Calculations on orthorhombic BaLa2MgSr8 (Imm2) with r²SCAN+SOC (remark: doubtful: it includes the strain energy of another functional's geometry) yield a mixing energy relative to BaSr4La and Sr4MgLa in the Amm2 structure of 8.323 meV per atom.